Simulation summary

| Crystal | Symmetry | Functional | Formation energy [eV/atom] |
|---|---|---|---|
| monoclinic Ti(CO3)2 | P21/c | r2SCAN | -1.97 |
| monoclinic CuNbF8 | P21 | r²SCAN+rVV10 | -2.68 |
| Be2GeO4 | R-3 | r2SCAN | -2.49 |
| CuZrTiO5 | P212121 | r²SCAN+U+rVV10 | -2.86 |
| monoclinic BaTi3O7 | P21/m | r2SCAN | -3.36 |
| hexagonal Mn2AlB | P63/mmc | r2SCAN | -0.19 |
| V2Ru3Ir3 | P-6m2 | r2SCAN | -0.36 |
| rhombohedral Ni5Pt3O12 | R3c | r2SCAN | -0.88 |
| cubic CoIr3 | Pm-3m | r2SCAN | 0.04 |
| monoclinic Pb2ZnSF4 | Pm | r2SCAN | -2.08 |
| tetragonal LuRu2P2 | I4/mmm | r2SCAN | -1.08 |
| Hf2W3Os | R-3m | r2SCAN | -0.25 |